Calculated properties

crystal; space group; case; method; remark; highest phonon wavenumber at q = 0 (without LO–TO splitting) [cm^-1]
CdZn3SeTe3; Amm2; +1% biaxial strain in the (010) plane, other dimensions held; DFT-r2SCAN; without LO-TO splitting; 186
Be2ZnCdSe4; I-4; -; PET-OMat-S (machine-learned potential); without LO-TO splitting; 492
tetragonal Rb2NiBr5 (rubidium nickel bromide); I4mm, tetragonal; constrained to the Cs2NiBr5 lattice; DFT-PBEsol; without LO-TO splitting; 281
Ta2CuPdAl2; C2/m; -; DFT-PBEsol; without LO-TO splitting; 498